r2SCAN predicts that the beta-Zr2N2S(10-10) surface (outermost layer a half layer of S, subsurface ZrN, from the bulk band edges) has an ionisation energy of 5.31 eV. r²SCAN+rVV10 predicts that rhombohedral Pd2Te3 (R-3m, No. 166) has a cell volume per atom of 23.1 Å³/atom.